According to r2SCAN, Ce$_5$Sm$_2$O$_{13}$ [R3m] has a V/N of 14.2 Å^3/atom. According to anisotropic Eliashberg theory in PBEsol, BiPtTe [P3m1] has a superconducting critical temperature T$_c$ (anisotropic Migdal–Eliashberg) of 1.0 K. As measured, BiPtTe (C2, Pa-3) has a superconducting temperature of 1.15 K. At the r2SCAN level, ZnZr(BO$_3$)$_2$ [R-3] shows an enthalpy of formation of -2.73 eV/atom. According to r2SCAN, Fe$_3$CuN [Pm-3m] has a calculated density of 7.51 g/cm³, a crystal binding energy relative to isolated atoms of 4.54 eV/atom and a density of states at the Fermi energy of 0.628 per eV per atom. According to DD-r²SCANH with spin-orbit coupling, ZnGa$_2$TiN$_4$ [Pmn2$_1$] has a DD-r2SCANH minimum direct gap minus fundamental gap of 0.27 eV. At the DD-r²SCANH with spin-orbit coupling level, TlLaO$_2$ [R-3m] shows a calculated E$_g$ of 3.10 eV. At the G0W0 with spin-orbit coupling level, RaHgO2 [R-3m] shows a calculated E$_g$ of 4.15 eV. At the BEEF-vdW level, KAuTe [Pmma] shows a magnetization M of 0.00 Bohr magnetons per atom. According to r²SCAN+U, Cs$_3$CoO$_4$ [Fmm2] has a V/N of 22.9 Å^3/atom. According to r2SCAN, KLiAl$_2$Sb$_2$ [P3m1] has a calculated minimum direct energy gap of 1.30 eV. At the r²SCAN+rVV10 level, thallium(I) chloride [Cmcm] shows a calculated energy gap of a single layer in vacuum of 3.88 eV. At the r2SCAN level, GaF [P4/nmm] shows a magnetization M of 0.00 Bohr magnetons per atom.